{"compound": "trigonal VZr2N3(10-10) surface", "space_group": "P-3m1", "system": "10.9 Å thick", "method": "PBEsol", "remark": "doubtful", "E_surf [J/m2]": 2.48}
{"compound": "monoclinic NbAs2(100) surface", "space_group": "C2/m", "system": "8.1 Å thick", "method": "PET-MAD-S 1.6 (machine-learned potential)", "E_surf [J/m2]": 1.46}
{"compound": "fcc Ni(001) surface", "system": "5.2 Å thick", "experiment": "Ni (Fm-3m): mean surface energy 1.82 J/m²", "method": "SevenNet-l3i5 (machine-learned potential)", "E_surf [J/m2]": 2.13}
{"compound": "trigonal VBGe2(11-20) surface", "space_group": "P3m1", "system": "5.4 Å thick", "method": "LDA", "remark": "doubtful: it includes the strain energy of another functional's geometry", "E_surf [J/m2]": 0.90}
{"compound": "orthorhombic In5NP3As(010) surface", "space_group": "Imm2", "system": "4.1 Å thick", "method": "PBEsol", "E_surf [J/m2]": 0.55}
{"compound": "tetragonal CuLaOS(100) surface", "space_group": "P4/nmm", "system": "6.0 Å thick", "method": "RPBE", "remark": "doubtful: it includes the strain energy of another functional's geometry", "E_surf [J/m2]": 0.59}
{"compound": "rock-salt TiN", "space_group": "Fm-3m", "system": "(110) surface, 4.5 Å film", "method": "PBEsol", "E_surf [J/m2]": 3.16}
{"compound": "monoclinic MoTiSi2(010) surface", "space_group": "P2_1/m", "system": "7.9 Å thick", "method": "LDA", "E_surf [J/m2]": 2.42}
{"compound": "monoclinic Ge2STe(010) surface", "space_group": "Cm", "system": "9.9 Å thick", "method": "PET-OMat-S (machine-learned potential)", "E_surf [J/m2]": 0.29}
{"compound": "monoclinic B4N3P(010) surface", "space_group": "Cm", "system": "6.5 Å thick", "method": "PBEsol", "E_surf [J/m2]": 0.98}
{"compound": "orthorhombic MoTa(010) surface", "space_group": "Cmmm", "system": "13.8 Å thick", "method": "PET-OMAD-S (machine-learned potential)", "E_surf [J/m2]": 2.75}
{"compound": "trigonal YLaO3(11-20) surface", "space_group": "P3m1", "system": "3.8 Å thick", "method": "PET-OMAD-S+D3(BJ) (machine-learned potential)", "E_surf [J/m2]": 1.25}
{"compound": "WZ AlAs(10-10) surface", "system": "10.3 Å thick", "method": "RPBE", "remark": "doubtful: it includes the strain energy of another functional's geometry", "E_surf [J/m2]": 0.52}
{"compound": "tetragonal AuNa2(101) surface", "space_group": "I4/mcm", "system": "6.5 Å thick", "method": "PBEsol", "remark": "doubtful: it includes the strain energy of another functional's geometry", "E_surf [J/m2]": 0.40}
{"compound": "orthorhombic SnHfS4(110) surface", "space_group": "Imma", "system": "5.1 Å thick", "method": "PET-MAD-S 1.6 (machine-learned potential)", "E_surf [J/m2]": 0.48}
{"compound": "β-Si3N4(0001) surface", "space_group": "P6_3/m", "system": "4.3 Å thick", "experiment": "Si3N4 (phase not stated): mean surface energy 1.8 J/m² (powder, clean, not oxidised)", "method": "LDA", "E_surf [J/m2]": 3.27}
{"compound": "L11 CuPt(10-10) surface", "system": "6.3 Å thick", "method": "PBE", "E_surf [J/m2]": 1.79}
{"compound": "rhombohedral Zr2CN(11-20) surface", "space_group": "R-3m", "system": "4.9 Å thick", "method": "PBEsol", "E_surf [J/m2]": 3.34}
{"compound": "orthorhombic Si2CGe(100) surface", "space_group": "Pmn2_1", "system": "4.9 Å thick", "method": "PBE", "remark": "doubtful: it includes the strain energy of another functional's geometry", "E_surf [J/m2]": 0.93}
{"compound": "Nb2O5", "space_group": "Pmmn", "system": "(010) surface, 6.4 Å film", "method": "BLYP", "remark": "doubtful: it includes the strain energy of another functional's geometry", "E_surf [J/m2]": 0.32}
{"compound": "monoclinic TiHfSi2(010) surface", "space_group": "P2_1/m", "system": "7.4 Å thick", "method": "optB86b-vdW", "remark": "doubtful: it includes the strain energy of another functional's geometry", "E_surf [J/m2]": 2.14}
{"compound": "tetragonal GaAlN2(100) surface", "space_group": "P-4m2", "system": "11.0 Å thick", "method": "PBE", "remark": "doubtful: it includes the strain energy of another functional's geometry", "E_surf [J/m2]": 2.00}
{"compound": "NbAsP", "space_group": "C2/m", "system": "(100) surface, 16.1 Å film", "method": "PBE", "E_surf [J/m2]": 1.48}
{"compound": "vacancy-ordered double perovskite PbCs2Cl6(110) surface", "system": "3.8 Å thick", "method": "PBE", "E_surf [J/m2]": 0.09}
{"compound": "trigonal In2PSb(11-20) surface", "space_group": "P3m1", "system": "4.4 Å thick", "method": "PBEsol", "E_surf [J/m2]": 0.37}
{"compound": "rhombohedral YNaF4(11-20) surface", "space_group": "R-3m", "system": "3.8 Å thick", "method": "PBE", "remark": "doubtful: it includes the strain energy of another functional's geometry", "E_surf [J/m2]": 0.34}
{"compound": "orthorhombic NiP(001) surface", "space_group": "Pbca", "system": "8.9 Å thick", "method": "PBEsol", "E_surf [J/m2]": 1.32}
{"compound": "trigonal PdTeSe(11-20) surface", "space_group": "P3m1", "system": "7.9 Å thick", "method": "PET-OMAD-S (machine-learned potential)", "E_surf [J/m2]": 0.82}
{"compound": "monoclinic TaLaO4(110) surface", "space_group": "C2/m", "system": "7.7 Å thick", "method": "MACE-MPA-0+D3(BJ) (machine-learned potential)", "E_surf [J/m2]": 0.63}
{"compound": "tetragonal InSc4N5(110) surface", "space_group": "I4/mmm", "system": "9.1 Å thick", "method": "PET-OMat-S (machine-learned potential)", "E_surf [J/m2]": 1.01}
{"compound": "chalcopyrite GaAgS2(110) surface", "space_group": "I-42d", "system": "8.2 Å thick", "method": "SCAN", "remark": "doubtful: it includes the strain energy of another functional's geometry", "E_surf [J/m2]": 0.47}
{"compound": "orthorhombic Mo2HfSi6(001) surface", "space_group": "C222", "system": "19.5 Å thick", "method": "optB88-vdW", "remark": "doubtful: it includes the strain energy of another functional's geometry", "E_surf [J/m2]": 2.10}